Simulation summary

At the PBE0-D3(BJ) level, the gas-phase reaction SeMeBr → SeMe + Br shows an enthalpy of bond dissociation at 298 K of 218.3 kJ/mol and a ΔS of reaction at T = 298 K and p = 1 bar of 115 J/(mol K).
According to PBE0-D3(BJ), the gas-phase reaction SiF3Br → SiF2Br + F has an enthalpy of bond dissociation at 298 K of 635.3 kJ/mol and a ΔS of reaction at T = 298 K and p = 1 bar of 156 J/(mol K).
At the PBE0-D3(BJ) level, the gas-phase reaction GeMe3Et → GeMe2Et + Me shows an enthalpy of bond dissociation at 298 K of 328.0 kJ/mol and a ΔS of reaction at T = 298 K and p = 1 bar of 168 J/(mol K).
According to r2SCAN-D4//PBE0-D3(BJ), the gas-phase reaction Ir(iPr-amd)(C2H4)2 → Ir(iPr-amd)(C2H4) + C2H4 (iPr-amd: N,N'-diisopropylacetamidinato) (remark: not checked against measurements) has an enthalpy of bond dissociation at 298 K of 208.6 kJ/mol.
At the r2SCAN-D4//PBE0-D3(BJ) level, the gas-phase reaction PPh3 → PPh2 + Ph (remark: not checked against measurements) shows an enthalpy of bond dissociation at 298 K of 305.0 kJ/mol.
At the CCSD(T)//PBE0-D3(BJ) level, the gas-phase reaction CH4 → CH3 + H shows an enthalpy of bond dissociation at 298 K of 436.2 kJ/mol.
At the r2SCAN-D4//PBE0-D3(BJ) level, the gas-phase reaction TaCl4(StBu) → TaCl4 + StBu (remark: not checked against measurements) shows an enthalpy of bond dissociation at 298 K of 264.5 kJ/mol.
At the ωB97M-V//PBE0-D3(BJ) level, the gas-phase reaction ScCp2F → ScCp2 + F (remark: not checked against measurements) shows an enthalpy of bond dissociation at 298 K of 616.2 kJ/mol, a ΔG (298 K, 1 bar) of 573 kJ/mol, a ΔG (500 K, 1 bar) of 545 kJ/mol and a ΔG (700 K, 1 bar) of 518 kJ/mol.
At the PBE0-D3(BJ) level, the gas-phase reaction ReBr(CO)5 → Re(CO)5 + Br shows an enthalpy of bond dissociation at 298 K of 297.2 kJ/mol and a ΔS of reaction at T = 298 K and p = 1 bar of 137 J/(mol K).
At the r2SCAN-D4//PBE0-D3(BJ) level, the gas-phase reaction Cu(acac)(CNMe) → Cu(acac) + CNMe (CNMe: methyl isocyanide, acac: acetylacetonato) (remark: this method missed its lab check) shows an enthalpy of bond dissociation at 298 K of 213.1 kJ/mol.
At the r2SCAN-D4//PBE0-D3(BJ) level, the gas-phase reaction Ge(OH)3 → Ge(OH)2 + OH (remark: not checked against measurements) shows an enthalpy of bond dissociation at 298 K of 212.5 kJ/mol.
According to ωB97M-V//PBE0-D3(BJ), the gas-phase reaction AuCl(vtms) → AuCl + SiMe3(vinyl) (vtms: vinyltrimethylsilane) (remark: this method missed its lab check) has an enthalpy of bond dissociation at 298 K of 201.4 kJ/mol, a ΔG (298 K, 1 bar) of 153 kJ/mol, a ΔG (500 K, 1 bar) of 119 kJ/mol and a ΔG (700 K, 1 bar) of 84 kJ/mol.